[r2SCAN+D3(BJ)-ATM] Sc2AsTe (space group P63/mmc), biaxial ε∥ = -1%, (0001) plane: mean density of states in a window of roughly ±0.2 eV centred on EF = 0.508 states/eV per atom, ΔE vs. the undeformed cell = 2.012 meV/atom, mean in-plane stress σ∥ (positive = tensile) = -1.484 GPa
[rMGGAC] AgBa2Sb (space group Fm-3m): calculated energy band gap = 0.44 eV
[rVV10] PbIn2GeTe2 (space group Cm): lattice constant a = 7.792 angstrom, lattice parameter b = 4.498 angstrom, unit cell dimension c = 12.69 angstrom, mass density = 5.830 g cm⁻³, average nearest-neighbour interatomic distance = 2.815 angstrom, conventional unit-cell parameter β = 101.7 degrees
[HSE12s+SOC] CuIr2Ba (space group R3m), biaxial ε∥ = -3.6%, (0001) plane: calculated energy band gap = 0.00 eV
[LDA] In3Au2 (space group P-3m1), in the unit cell of Ir2In3: calculated energy band gap = 0.00 eV
[PBEsol] Al2GaInN4 (space group R-3m), pressure: 20 GPa: softest optical mode frequency at q = 0 (negative if unstable) = 122.8 1/cm, isotropic average of the lattice thermal conductivity tensor at room temperature = 22.55 W/(m K), lattice contribution to the thermal conductivity normal to the c axis at room temperature = 25.50 W/(m K), κph ∥ c at room temperature = 16.65 W/(m K), orientation-averaged phonon thermal conductivity at room temperature for isotopically pure material = 22.73 W/(m K)
[MACE-MPA-0+D3(BJ) (machine-learned potential)] VTlCs2Se4 (space group I-42m), uniaxial [110] strain of -1.5%: ΔE vs. the undeformed cell = 0.156 meV/atom, longitudinal stress in uniaxial tension (+) or compression (−) = -0.094 GPa
[PET-MAD-S 1.6 (machine-learned potential)] SnPbSSe (space group R-3m), biaxial ε∥ = -2%, (0001) plane: ΔE vs. the undeformed cell = 4.431 meV/atom, mean in-plane stress σ∥ (positive = tensile) = -1.306 GPa